Simulation summary

compound, space group, system, functional, remark, result
half-Heusler ZrCoBi(110) slab, -, 6.5 Å thick film, GGA-PBEsol, -, mean distance to the nearest neighbour 2.572 Å; distance between the film's outermost nuclei 4.782 Å; shortest distance between two atoms 2.443 Å
tetragonal Pt₃In₅Ga, I4̄m2, -, PET-OMat-S (machine-learned potential), -, shear modulus (Hill average) 22.79 GPa; Young's modulus (Hill average) 62.97 GPa; elastic constant C11 121.2 GPa; elastic constant C12 71.90 GPa; elastic constant C13 73.63 GPa; elastic constant C33 117.1 GPa
orthorhombic Al₃As₂Sb, Imm2, -, PET-OMAD-S (machine-learned potential), -, volume 25 Å³/atom
orthorhombic TlPbI₃, Cmcm, "Se_{I} center (site 1 of 2), 8.33% Se doping", GGA-PBE, doubtful, net spin moment of the cell 0.001 μB; largest spin moment on one atom 0.000 μB